DFT results

When a near-interfacial (V_O + NH) defect in a-SiO₂/a-InGaZnO₄ heterostructure model 2 (0.5 Å into the amorphous InGaZnO4 from interface 1) is calculated with TASK (remark: one site in one model; the glass itself may hold the carrier; the same calculation in HSE06 missed its lab check), the transition level above valence band of amorphous InGaZnO4 (+1/0) is 0.11 eV.